DFT results

- bare Si(100), with buckled dimers (p(2×2)), band of the C-H stretch of CH3 bonded to N (mixed with the antisymmetric C-H stretch of CH3 bonded to N; the higher in wavenumber of 2 such; one mode per cell) at the reacting site after the step HfCp(NMe2)3 → Hf(C5H5)(NMe2)2* + NMe2*, 1.2 nm² cell: r2SCAN+rVV10 (remark: the product may have lower forms) harmonic frequency 2988 cm^-1, 0→1 transition wavenumber (Morse oscillator estimate) 2850 cm^-1, harmonic frequency with H replaced by D 2205 cm^-1
- amorphous InGaZn$_4$O$_7$ with an amorphous Al$_2$O$_3$ overlayer, Zn atom (bonded to 4 O at 1.92 to 2.02 Å; 4.3 Å from the defect's centre; 5.1 Å into the amorphous InGaZn4O7 from the interface) at N on O's site with added H (charge +3; spin moment 1 μB; 5.8 Å into the amorphous InGaZn4O7 from the interface) in a stack: PBEsol ΔSCF on HSE06 geometries (remark: atoms' shifts narrowly missed their lab check; one small model of the interface; the mean of any spin-split line; includes a wider rearrangement of the stack; atoms move off their sites) ΔBE (Zn 2p, same atom, with defect minus without) 0.78 eV
- aqueous conversion of [Bi(NH2OH)2(H2O)6]³⁺ (distorted dodecahedral, singlet, ligand bound by 2 O on N, protonated at amine N ×2) to [Bi(NH2OH)2(H2O)5]³⁺ (capped trigonal prismatic, singlet, ligand bound by 2 O on N, protonated at amine N ×2), balanced by liquid water; ligand, in any protonation state: hydroxylamine: r2SCAN-D4/SMD//B3LYP-D4 with no outer waters (remark: not checked against measurements) Gibbs energy change under standard-state conditions at 25 °C -2.3 kJ mol⁻¹
- tetragonal strontium titanate [#140], substitutional gold on the titanium site, charge -2, spin 1/2, about C1 symmetry, nucleus: Ti with 6 O at 1.84 to 2.07 Å, 3.87 Å from the atom with the most spin: PBEsol on HSE06 geometries (remark: not checked against measurements; this charge is never the stable one; some of the distortion may be the host's own) ⁴⁷Ti quadrupolar coupling constant -25.5 MHz
- gaseous Cu(SiCl3)(acac), acac: acetylacetonate: ωB97M-V//ωB97X-D3(BJ) multiplicity of the electronic ground state 2
- slab model of the orthorhombic Pca21 ZrO$_2$ (001) surface (free-standing, 6 cation layers), polar direction [001], 1×2 periodicity, 2 each of OH⁻/H⁺ adsorbed on the positive/negative surface, 2 Zr-site La and 1 V_O, all per 53 Å² cell, dopants in the film's center: r2SCAN+rVV10 (remark: not checked against measurements; the doped film is only metastable; includes a rearrangement of a face) solution energy (hexagonal La$_2$O$_3$ consumed, monoclinic ZrO$_2$ formed) 0.126 eV per La
- h-boron nitride, antisite boron on the nitrogen sublattice, spin magnetic moments of 0 and 1 μB in charge states 0 and -1, respectively: HISS mass-weighted atomic displacement between the relaxed 0 and -1 charge states 1.23 amu^½ Å, maximum ionic displacement between the 0 and -1 charge states 0.25 Å
- HZO [#65], substitutional manganese on the hafnium site: DD-RSH-CAM (remark: this charge state isn't settled) r$_{min}$(Mn–O), charge state q = -2 2.16 Å, off-center displacement of Mn (charge state -2) 0.00 Å
- tin disulfide [#164], 1T, uniaxial stress, tensile along [10$\bar{1}$0], other stress components fully relaxed: r2SCAN+rVV10 bond distance r_Sn–S (bond with the largest elongation, ε$_{tensile}$ = 0%) 2.572 Å, bond distance r_Sn–S (bond with the largest elongation, ε$_{tensile}$ = 1%) 2.586 Å, bond distance r_Sn–S (bond with the largest elongation, ε$_{tensile}$ = 2.5%) 2.609 Å, bond distance r_Sn–S (bond with the largest elongation, ε$_{tensile}$ = 5%) 2.650 Å, bond distance r_Sn–S (bond with the largest elongation, ε$_{tensile}$ = 7.5%) 2.696 Å, bond distance r_Sn–S (bond with the largest elongation, ε$_{tensile}$ = 10%) 2.748 Å
- germanium-I, platinum interstitial, charge q = 0, n$_{def}$ = 1×10²⁰ cm⁻³: r2SCAN + T-matrix and Boltzmann transport (remark: this method missed its lab check) relative decrease in lattice thermal conductivity κ$_L$ at room temperature 54 %, extra thermal resistivity at room temperature 19 m K/kW
- low-density a-InGaZnO$_4$ model with ρ = 5.53 g·cm⁻³, Ga atom (bonded to 4 O; 3.70 Å from the defect) at an O vacancy with one H 2.7 Å away (charge -1; as H on metal; the missing O was bonded to 2 In and 1 Zn; the metals nearest to the vacant site are Zn at 1.7 Å, In at 1.7 Å, In at 2.3 Å, Zn at 3.2 Å and In at 3.3 Å): r²SCAN (remark: such values missed their lab check; a learned potential made the glass; metals trap two of the electrons, and in HSE06 such forms are almost never as stable as charge +1) ⁷¹Ga C_Q -17.6 MHz, electric field gradient asymmetry parameter 0.87
- I adsorbed on the Si-terminated (112) surface of tetragonal MoSi$_2$ with 14.5 preadsorbed F atoms per nm², periodic surface cell of 1.24 square nanometres: r2SCAN+rVV10//rev-vdW-DF2 (remark: the same calculation in rev-vdW-DF2 missed its lab check on clean surfaces; the surface itself rearranges; the layer rearranges into a higher form than its reference, and a lower one may exist; the layer has a lower arrangement that the search missed; may include a further rebuilding of the surface) adsorption energy E$_{ads}$ (negative = bound) -2.17 eV, E$_{ads}$ − E$_{ads}$(clean surface), positive if weaker 0.63 eV
- otherwise clean Si0.5Ge0.5(001)-2×1, strained to the lattice of Si (−2.0%), reaction SiCl3* → SiCl2* + Cl* (decomposition of an adsorbed fragment; the group's Cl moves to a surface Si atom that is two bonds from its site, and its Si atom bonds to a surface Ge atom that is two bonds from its site) at the two atoms of one dimer (Si-SiCl3 and Si-Cl), 2.36 nm² cell: HSE06-D3(BJ)//r2SCAN+rVV10 (remark: not checked against measurements; one random arrangement of the alloy) ΔE$_{rxn}$, product at the best site found -0.47 eV
- monoclinic ZrO2 [P21/c], Se on O's site, on the O site with 3 Zr neighbours at a mean 2.09 Å, net spin 0 μB at charge 0 and 1 μB at charge -1: HSE06 (remark: the host also self-traps holes; such values missed their lab check) emission bandwidth at 0 K for hole capture by a center of charge -1 0.51 eV
- wurtzite GaN with Zn on 8.33% of the cation sites and Zr on 8.33% of the cation sites, (0001) film at 0% biaxial strain, one quasi-random Ga40Zn4Zr4N48 cell, uniform polarization reversal through the layered hexagonal structure: PBEsol (remark: not checked against measurements) polarization switching barrier 423.5 meV per formula unit, ΔE between final and initial polarization states, E$_{final}$ − E$_{initial}$, with dopants kept on their original sites -0.1 meV per formula unit, P$_s$ along c (ΔP/2) 126.6 μC/cm²
- amorphous In-Zn oxide (In:Zn = 1:1), Zn atom (bonded to 4 O; 3.05 Å from the defect) (the lower in shift of 2 such) at interstitial H (charge +1; as a hydroxyl; nearest metals In at 2.6 Å, In at 2.7 Å, In at 2.8 Å, Zn at 3.0 Å and In at 3.1 Å): r²SCAN (remark: not checked against measurements; a learned potential made the glass; without the cell's charged background, about 0.2 eV higher per unit of positive charge; with the core hole its sign may differ) initial-state Zn 1s core-level shift (CLS) from the mean Zn binding energy in the defect-free film -0.33 eV, initial-state chemical shift of the Zn 1s XPS binding energy from the same atom's defect-free value 0.10 eV